brannerite-type CdV2O6 (C2/m) | DFT-r2SCAN | strongest infrared line 476 cm-1 | strongest infrared line's intensity 3720 km/mol | total infrared intensity 12453 km/mol | highest polar longitudinal frequency 969 cm-1
Mg2FeRuO6 (No. 146) | r2SCAN+U | nearest neighbours (Ru–O) 1.91 Å | nearest neighbours (Fe–O) 1.93 Å | nearest neighbours (Mg–O) 2.02 Å